Computed values

LAK on r²SCAN geometries run on a-InGaZnO₄ (low density, 5.53 g/cc), O atom (bonded to 2 In, 1 Ga and 1 Zn; 3.13 Å from the defect) at an O vacancy holding one H (charge +1; as H on metal; the missing O was bonded to 2 In and 1 Zn; nearest metals In at 1.9 Å, In at 2.0 Å, In at 3.2 Å, Zn at 3.4 Å and In at 3.4 Å) (remark: such values missed their lab check; a learned potential made the glass; includes a lasting rearrangement of the glass) finished: oxygen-17 quadrupolar coupling C_Q = -2.67 MHz